Calculated properties

## V$_{2}$O$_{11}$S$_{2}$ (space group #5)
r²SCAN+rVV10 results
density ρ: 3.20 g/cm³
energy of cohesion: 5.01 eV/atom